Calculations on trigonal Al2Ga3BAs6 (space group P3m1) ((0001) in-plane biaxial strain of +0.8%) with M11-L yield a calculated minimum vertical band gap of 0.361 eV.
Calculations on monoclinic PbSnC3Si3 (space group Pm) with MACE-MPA-0 (machine-learned potential) yield a highest zone-center phonon frequency of the computed cell of 792.0 cm⁻¹.